{"compound": "Pd5ZnSe", "space_group": "P4/mmm, no. 123", "method": "r²SCAN + spin-orbit coupling", "remark": "The undoped crystal's own electrons and holes change the coefficient by 10 μV/K or more up to 10²¹ per cm³ at 300 K, up to 10²¹ at 600 K and up to 10²¹ at 900 K, and the second set's often at heavier doping and lower temperature too. Those values hang on the overlap, and on giving electrons and holes the same relaxation time. r2SCAN can close a real gap. HSE06 gives these bands no gap", "electrical conductivity per relaxation time σ/τ of the undoped material at 300 K [×10¹⁸ per Ω m s]": 170, "electrical conductivity per relaxation time σ/τ of the undoped material at 600 K [×10¹⁸ per Ω m s]": 170, "electrical conductivity per relaxation time σ/τ of the undoped material at 900 K [×10¹⁸ per Ω m s]": 170}
{"compound": "Mn2Pd3O8", "space_group": "C2/m, no. 12", "method": "r²SCAN+U", "highest phonon frequency ω_max [cm^-1]": 646, "highest LO phonon frequency at Γ [cm^-1]": 646, "average phonon frequency ⟨ω⟩ [cm^-1]": 370, "TD derived from the average phonon frequency [K]": 711, "width of the largest phonon bandgap [cm^-1]": 28, "ZPVE [meV atom⁻¹]": 68.9}
{"compound": "MnOF", "space_group": "C2/m", "method": "r²SCAN+U and HSE06", "high-frequency relative permittivity": 4.09, "lattice contribution to the permittivity ε_latt": 5.57, "index of refraction": 2.02, "optical anisotropy Δn": 0.601, "sub-gap reflectivity R": 0.115, "electronic dipole polarizability [Å³ per formula unit]": 4.05}
{"compound": "BiSb7Te12", "space_group": "C2/m, no. 12", "system": "electrons", "method": "r²SCAN + spin-orbit coupling", "remark": "The undoped crystal's own electrons and holes change the coefficient by 10 μV/K or more up to 10¹⁸ per cm³ at 300 K, up to 10¹⁹ at 600 K and up to 10²⁰ at 900 K, and the second set's often at heavier doping and lower temperature too. Those values, of which some even have their sign reversed, hang on the gap, and on giving electrons and holes the same relaxation time. r2SCAN usually makes a gap too narrow. In the DFT code and without spin-orbit coupling, HSE06 gives these bands a gap of 0.48 eV", "maximum PF/τ at 300 K [×10¹⁰ W/(m K² s)]": 6.1, "maximum PF/τ at 600 K [×10¹⁰ W/(m K² s)]": 12, "maximum PF/τ at 900 K [×10¹⁰ W/(m K² s)]": 15}
{"compound": "CuAlP2Se6", "space_group": "R3, no. 146", "method": "r²SCAN+rVV10 and r²SCAN", "Fröhlich coupling constant α for electrons": 0.320, "electron polaron binding energy Ep [meV]": 9.3, "polaronic electron mass [m₀]": 0.22, "average longitudinal optical (LO) phonon energy [meV]": 29}
{"compound": "K2Ca(CO3)2", "space_group": "R-3m, no. 166", "system": "electrons", "method": "HSE06 + spin-orbit coupling", "Seebeck coefficient α for a doping density of 1e+18/cm³ at 600 K [μV K⁻¹]": -545, "Seebeck coefficient α for a doping density of 1e+19/cm³ at 600 K [μV K⁻¹]": -349, "Seebeck coefficient α for a doping density of 1e+20/cm³ at 600 K [μV K⁻¹]": -169, "Seebeck coefficient α for a doping density of 1e+21/cm³ at 600 K [μV K⁻¹]": -74}
{"compound": "Zn2BeO3", "space_group": "Imm2", "method": "r2SCAN", "Fröhlich coupling constant α for electrons": 1.13, "electron polaron binding energy Ep [meV]": 92, "polaronic electron mass [m₀]": 0.39, "dimensionless Fröhlich hole–phonon coupling constant": 2.47, "hole-polaron binding energy Eb [meV]": 207, "polaron effective mass mp* (holes) [m₀]": 3.0}
{"compound": "Sr5As2P6", "space_group": "C2/m, no. 12", "system": "at 300 K", "method": "r²SCAN+rVV10", "cubic-to-harmonic force ratio in percent at classical thermal displacements": 18, "percentage of the inverse lifetime of heat-carrying phonons due to four-phonon collisions": 9, "percentage of lattice thermal conductivity from wave-like tunnelling": 4}
{"compound": "NbO-type WN", "method": "PBEsol + spin-orbit coupling", "ħω_ph at 50% of cumulative ρ(77 K) [meV]": 17}
{"compound": "Y2Zr8O19", "space_group": "P-4m2, no. 115", "method": "HSE06", "high-frequency relative permittivity": 4.59, "index of refraction": 2.14, "optical anisotropy Δn": 0.068, "sub-gap reflectivity R": 0.132, "electronic dipole polarizability [Å³ per formula unit]": 44.4, "experimental value": "Zr0.8Y0.2O1.9 (alloy, Fm-3m): refractive index = 1.93 (film, visible range, approximate, packing density about 0.90, transmittance and reflectance fit)"}
{"compound": "half-Heusler TiCoSb", "method": "r2SCAN", "remark": "signs depend on the cell's orientation", "r41^ion [pm/V]": -1.03}
{"compound": "Sr3BiAs", "space_group": "Pmmn, no. 59", "system": "electrons", "method": "r²SCAN + spin-orbit coupling", "remark": "The undoped crystal's own electrons and holes change the coefficient by 10 μV/K or more up to 10¹⁸ per cm³ at 900 K, and the second set's often at heavier doping and lower temperature too. Those values hang on the gap, and on giving electrons and holes the same relaxation time. r2SCAN usually makes a gap too narrow. HSE06 gives these bands a gap of 0.89 eV", "Seebeck coefficient α for a doping density of 1e+18/cm³ at 300 K [μV K⁻¹]": -428, "Seebeck coefficient α for a doping density of 1e+19/cm³ at 300 K [μV K⁻¹]": -239, "Seebeck coefficient α for a doping density of 1e+20/cm³ at 300 K [μV K⁻¹]": -117, "Seebeck coefficient α for a doping density of 1e+21/cm³ at 300 K [μV K⁻¹]": -78}